First-principles data

According to HSE06, the Si(N) defect in BaSi7N10 (space group Pc, no. 7) (Wyckoff site 2a, x = 0.22, y = 0.16, z = 0.34) (remark: further charges may be stable) has a transition level above valence band (+3/+2) of 0.53 eV, a transition level below conduction band (+3/+2) of 4.74 eV, a transition level above valence band (+2/+1) of 1.15 eV, a transition level below conduction band (+2/+1) of 4.13 eV, a transition level above valence band (+1/0) of 2.07 eV and a transition level below conduction band (+1/0) of 3.21 eV.

At the r2SCAN level, a dilute Al solute in tricobalt boride (Co3B) (space group Pnma, no. 62) (remark: it replaces Co) shows a heat of solution at saturation of 0.43 eV and a change of volume of 1.8 Å³ per solute atom.

According to r2SCAN+rVV10, the (10-1) surface of TeSeO (space group P21/m) (ending in Te over O, from the bulk band edges) has an electron affinity of 3.94 eV.

According to HSE06, a random alloy of Mo(Se0.7425Te0.2575)2 (space group R3m, no. 160) has a calculated band gap of 1.39 eV.

According to r2SCAN, a random alloy of Mn0.25Fe0.75Sn2 (space group I4/mcm, no. 140) has a mean nearest neighbour distances (Mn–Mn) of 2.74 Å, a mean nearest neighbour distances (Mn–Fe) of 2.70 Å, a mean nearest neighbour distances (Mn–Sn) of 2.84 Å, a mean nearest neighbour distances (Fe–Fe) of 2.65 Å and a mean nearest neighbour distances (Fe–Sn) of 2.81 Å.

According to r2SCAN, Mg on Hf's site next to Sc on Hf's site in monoclinic HfO2 (space group P21/c) (remark: the host may rearrange around Mg_Hf–Sc_Hf(+2); the host may rearrange around Mg_Hf–Sc_Hf(+1)) has a transition level above valence band (+2/+1) of -0.19 eV.

According to r2SCAN with HSE06 band edges, the O(As) defect in ordered Ga0.25Al0.75As (space group P-43m, no. 215) has a zero phonon line (hole capture at charge 0) of 1.26 eV, a relaxation energy (hole capture at charge 0) of 0.51 eV, a mean phonon energy (hole capture at charge 0) of 26 meV, a lower bound on the Huang Rhys factor (hole capture at charge 0) of 19.5, a classical barrier to nonradiative capture (hole capture at charge 0) of 0.28 eV and an emission peak if radiative (hole capture at charge 0) of 0.75 eV.

At the r2SCAN level, the (110) surface of fluorite-type lead(II) fluoride (outermost layer PbF2, subsurface PbF2) shows an outer atoms move out from slab middle (Pb) of -0.10 Å and an outer atoms move out from slab middle (F) of -0.16 Å.